Ba-Pd-Au-Sn compound Ba2Pd4AuSn3 [#21], Ga at the Sn position (5-fold site), 1 of 9 replaced | PET-OMat-S (machine-learned potential) | substitution energy: 0.00 eV
scandium silver carbide Sc2Ag2C [#166], (11-20) surface, 9.7 Å thick | HSEsol | calculated band gap: 0.00 eV
PtS3Se7Sn4 [#8], sheet, 2 monolayers | r2SCAN+rVV10 (remark: doubtful) | electron affinity: 5.22 eV
Dy-Ni-In compound DyNiIn2 [#63], (010) surface, 10.2 Å thick | PBEsol+SOC | work function: 3.20 eV
CdHg4ZnS6 [Cm], (010) surface, 12.2 Å film | PET-OMat-S (machine-learned potential) | surface energy: 0.18 J/m²
LaY5Bi6 [C2/m], Ge substituting for Bi (site 2 of 2), 1 in 18 | DFT (r2SCAN) | lattice constant a: 7.794 Å | lattice constant b: 13.50 Å | lattice constant c: 7.787 Å | mean distance from the doped site to its 6 nearest neighbours: 3.020 Å | change in volume per atom: -0.953 %
Al4BGaN6 [#143], C at the N position (site 1 of 4), 1 of 18 replaced | DFT (PBEsol) | substitution energy: 4.89 eV
Zr2RuGa3 [P63/mmc], (10-10) surface, 13.5 Å film | hybrid DFT (HSE06) | calculated band gap: 0.00 eV